Formula & Space group & System & Functional & Result \\
\hline
Pt5Sn & C2/m & 119Sn Mössbauer spectroscopy & r2SCAN & tin isomer shift referenced to SnO2 or CaSnO3 1.15 mm/s; nuclear quadrupole splitting of Sn 0.30 mm/s; Vzz at the Sn nucleus -3.39 ×10²¹ V/m²; tin electric field gradient (EFG) asymmetry parameter 0.70 \\
Na2SnS3·7H2O & P-1 & 119Sn Mössbauer spectroscopy & r2SCAN+rVV10 & tin isomer shift referenced to SnO2 or CaSnO3 1.31 mm/s; nuclear quadrupole splitting of Sn 1.23 mm/s; Vzz at the Sn nucleus -13.4 ×10²¹ V/m²; tin electric field gradient (EFG) asymmetry parameter 0.82 \\
LaSnOSe2 & P4/nmm & 119Sn Mössbauer spectrum & r2SCAN+rVV10 & tin isomer shift referenced to SnO2 or CaSnO3 2.55 mm/s; nuclear quadrupole splitting of Sn 1.25 mm/s; Vzz at the Sn nucleus -15.0 ×10²¹ V/m²; tin electric field gradient (EFG) asymmetry parameter 0.00 \\
YCrSnO6 & Cc & 119Sn Mössbauer spectrum & r2SCAN & tin isomer shift referenced to SnO2 or CaSnO3 0.20 mm/s; nuclear quadrupole splitting of Sn 0.82 mm/s; Vzz at the Sn nucleus -9.46 ×10²¹ V/m²; tin electric field gradient (EFG) asymmetry parameter 0.54 \\
CaPd6Sn & P-6m2 & 119Sn Mössbauer spectroscopy & r2SCAN & tin isomer shift referenced to SnO2 or CaSnO3 1.47 mm/s; nuclear quadrupole splitting of Sn 0.13 mm/s; Vzz at the Sn nucleus -1.58 ×10²¹ V/m²; tin electric field gradient (EFG) asymmetry parameter 0.00 \\
RhSnTe4 & C2/m & 119Sn Mössbauer spectroscopy & r2SCAN+rVV10 & tin isomer shift referenced to SnO2 or CaSnO3 2.04 mm/s; nuclear quadrupole splitting of Sn 0.52 mm/s; Vzz at the Sn nucleus -6.19 ×10²¹ V/m²; tin electric field gradient (EFG) asymmetry parameter 0.28 \\
Ba2MnSnSe5 & Cmc21 & 119Sn Mössbauer spectroscopy & r2SCAN+rVV10 & tin isomer shift referenced to SnO2 or CaSnO3 1.71 mm/s; nuclear quadrupole splitting of Sn 0.59 mm/s; Vzz at the Sn nucleus -6.31 ×10²¹ V/m²; tin electric field gradient (EFG) asymmetry parameter 0.92 \\
Sr2YSnO6 & P21/c & 119Sn Mössbauer spectroscopy & r2SCAN & tin isomer shift referenced to SnO2 or CaSnO3 0.08 mm/s; nuclear quadrupole splitting of Sn -0.11 mm/s; Vzz at the Sn nucleus 1.29 ×10²¹ V/m²; tin electric field gradient (EFG) asymmetry parameter 0.41 \\
SrPt2SnSb & P21/m & 119Sn Mössbauer spectrum & r2SCAN & tin isomer shift referenced to SnO2 or CaSnO3 1.69 mm/s; nuclear quadrupole splitting of Sn 0.82 mm/s; Vzz at the Sn nucleus -9.85 ×10²¹ V/m²; tin electric field gradient (EFG) asymmetry parameter 0.18 \\
LaAu9Sn2 & R-3m & 119Sn Mössbauer spectroscopy & r2SCAN & tin isomer shift referenced to SnO2 or CaSnO3 2.93 mm/s; nuclear quadrupole splitting of Sn 0.23 mm/s; Vzz at the Sn nucleus -2.73 ×10²¹ V/m²; tin electric field gradient (EFG) asymmetry parameter 0.00 \\
La5SnTe4 & I4/m & 119Sn Mössbauer spectroscopy & r2SCAN+rVV10 & tin isomer shift referenced to SnO2 or CaSnO3 1.96 mm/s; nuclear quadrupole splitting of Sn -0.29 mm/s; Vzz at the Sn nucleus 3.55 ×10²¹ V/m²; tin electric field gradient (EFG) asymmetry parameter 0.00 \\
CaPd2Sn2 & C2/m & 119Sn Mössbauer spectroscopy & r2SCAN & tin isomer shift referenced to SnO2 or CaSnO3 1.89 mm/s; nuclear quadrupole splitting of Sn -1.24 mm/s; Vzz at the Sn nucleus 14.9 ×10²¹ V/m²; tin electric field gradient (EFG) asymmetry parameter 0.00 \\
HfSnS2 & R-3m & 119Sn Mössbauer spectroscopy & r2SCAN & tin isomer shift referenced to SnO2 or CaSnO3 3.22 mm/s; nuclear quadrupole splitting of Sn -1.60 mm/s; Vzz at the Sn nucleus 19.3 ×10²¹ V/m²; tin electric field gradient (EFG) asymmetry parameter 0.00 \\
GaSnO2F & P4mm & 119Sn Mössbauer spectroscopy & r2SCAN & tin isomer shift referenced to SnO2 or CaSnO3 3.46 mm/s; nuclear quadrupole splitting of Sn 1.55 mm/s; Vzz at the Sn nucleus -18.7 ×10²¹ V/m²; tin electric field gradient (EFG) asymmetry parameter 0.00 \\
SnI4 & P-43m & 119Sn Mössbauer spectrum & r2SCAN+rVV10 & tin isomer shift referenced to SnO2 or CaSnO3 1.55 mm/s; nuclear quadrupole splitting of Sn 0.00 mm/s \\
Sr2Zn4SnSi3 & P-4m2 & 119Sn Mössbauer spectroscopy & r2SCAN & tin isomer shift referenced to SnO2 or CaSnO3 2.11 mm/s; nuclear quadrupole splitting of Sn 1.62 mm/s; Vzz at the Sn nucleus -19.5 ×10²¹ V/m²; tin electric field gradient (EFG) asymmetry parameter 0.00 \\
Sr3Pt3Sn & Cmcm & 119Sn Mössbauer spectroscopy & r2SCAN & tin isomer shift referenced to SnO2 or CaSnO3 1.79 mm/s; nuclear quadrupole splitting of Sn -0.20 mm/s; Vzz at the Sn nucleus 2.41 ×10²¹ V/m²; tin electric field gradient (EFG) asymmetry parameter 0.06 \\
Y3PdSn3Ge2 & P-62m & 119Sn Mössbauer spectroscopy & r2SCAN & tin isomer shift referenced to SnO2 or CaSnO3 2.12 mm/s; nuclear quadrupole splitting of Sn 1.08 mm/s; Vzz at the Sn nucleus -12.7 ×10²¹ V/m²; tin electric field gradient (EFG) asymmetry parameter 0.36 \\
Ag2SnF8 & C2/m & 119Sn Mössbauer spectroscopy & r2SCAN & tin isomer shift referenced to SnO2 or CaSnO3 -0.27 mm/s; nuclear quadrupole splitting of Sn -0.36 mm/s; Vzz at the Sn nucleus 4.34 ×10²¹ V/m²; tin electric field gradient (EFG) asymmetry parameter 0.02 \\
Al2SnSe4 & I4/m & 119Sn Mössbauer spectroscopy & r2SCAN+rVV10 & tin isomer shift referenced to SnO2 or CaSnO3 3.98 mm/s; nuclear quadrupole splitting of Sn -2.56 mm/s; Vzz at the Sn nucleus 30.9 ×10²¹ V/m²; tin electric field gradient (EFG) asymmetry parameter 0.00 \\
La2AgSnSe5 & Cmc21 & 119Sn Mössbauer spectrum & r2SCAN+rVV10 & tin isomer shift referenced to SnO2 or CaSnO3 2.94 mm/s; nuclear quadrupole splitting of Sn 0.41 mm/s; Vzz at the Sn nucleus -4.91 ×10²¹ V/m²; tin electric field gradient (EFG) asymmetry parameter 0.03 \\
TiSnS3 & Pnma & 119Sn Mössbauer spectroscopy & r2SCAN+rVV10 & tin isomer shift referenced to SnO2 or CaSnO3 3.29 mm/s; nuclear quadrupole splitting of Sn 1.03 mm/s; Vzz at the Sn nucleus -11.7 ×10²¹ V/m²; tin electric field gradient (EFG) asymmetry parameter 0.57 \\
HfNb2Sn & P4/mmm & 119Sn Mössbauer spectroscopy & r2SCAN & tin isomer shift referenced to SnO2 or CaSnO3 1.42 mm/s; nuclear quadrupole splitting of Sn -0.26 mm/s; Vzz at the Sn nucleus 3.10 ×10²¹ V/m²; tin electric field gradient (EFG) asymmetry parameter 0.00 \\
GdAuSnTe3 & Cmcm & 119Sn Mössbauer spectrum & r2SCAN+rVV10 & tin isomer shift referenced to SnO2 or CaSnO3 3.68 mm/s; nuclear quadrupole splitting of Sn -0.39 mm/s; Vzz at the Sn nucleus 4.57 ×10²¹ V/m²; tin electric field gradient (EFG) asymmetry parameter 0.49 \\